PBEsol+D3 gives RbPbSbCl₆ in P312 (at p = 1 GPa) a calculated smallest direct gap of 2.830 eV.